Simulation summary

TaNb3Co8 (P-4m2), -3% biaxial strain in the (001) plane | GGA-PBE | density of states N(E) averaged over approximately E<sub>F</sub> ± 0.4 eV 1.382 states/eV per atom | E(ε) − E(0) 27.87 meV/atom | mean in-plane stress σ<sub>∥</sub> (positive = tensile) -12.69 GPa
indium oxide In<sub>2</sub>O (Pn-3m, no. 224) | WC | density of states N(E) averaged over approximately E<sub>F</sub> ± 0.2 eV 0.550 states/eV per atom | c<sub>11</sub> 66.40 GPa | c<sub>12</sub> 45.61 GPa | c<sub>44</sub> -12.36 GPa
AuAg9In2 (Cmmm), at 6 GPa | SevenNet-0 (machine-learned potential) | average volume per atom 18 A^3/atom
NiAg3 (Pm-3m) | r2SCAN+rVV10 | mean magnitude of the group velocity on the Fermi surface 4.790 10⁵ m/s
PdNiGeSi (Pmm2, no. 25), external pressure of 1.5 GPa | PET-OMat-S (machine-learned potential) | average volume per atom 14 A^3/atom
hafnium titanium niobium oxide HfTi<sub>2</sub>NbO<sub>8</sub> (Cmmm, no. 65) | GGA-PBEsol | ΔH<sub>f</sub> -3.1 eV/atom
fluorite-type CoSi2 (Fm-3m), -0.8% biaxial strain in the (110) plane | DFT-LDA | density of states N(E) averaged over approximately E<sub>F</sub> ± 0.2 eV 0.330 states/eV per atom | mean magnitude of the group velocity on the Fermi surface 7.660 10⁵ m/s | E(ε) − E(0) 1.810 meV/atom | mean in-plane stress σ<sub>∥</sub> (positive = tensile) -2.934 GPa
nickel tin antimonide Ni<sub>3</sub>Sn<sub>2</sub>Sb<sub>2</sub> (C2/m, no. 12) | GGA-PBEsol | shortest Sb nearest-neighbour distance 2.604 angstrom | d<sub>max</sub> from Sb to its first coordination shell 2.707 angstrom
IrRhCo<sub>2</sub> intermetallic (R-3m, no. 166) | MACE-MPA-0 (machine-learned potential) | bulk elastic modulus 249 GPa
gallium aluminum arsenide Ga<sub>3</sub>AlAs<sub>4</sub> (Amm2, no. 38), external pressure of 6 GPa | GGA-PBE | cell length a 3.973 angstrom | lattice parameter b 7.938 angstrom | c-axis lattice parameter 11.21 angstrom | crystallographic density D<sub>x</sub> 5.036 g/cc | mean nearest-neighbour (NN) spacing 2.426 angstrom | shortest Al nearest-neighbour distance 2.420 angstrom
bismuth ruthenium aluminum oxide Bi<sub>2</sub>RuAlO<sub>6</sub> (P4/mmm, no. 123) | revTPSS | degree of spin polarisation around E<sub>F</sub> -26.63 % | largest on-site spin moment 0.780 Bohr magnetons
Si5Ge3 (P-43m), +1.2% biaxial strain in the (111) plane | revPBE | harmonic average of the effective mass of holes over crystal directions 0.162 mₑ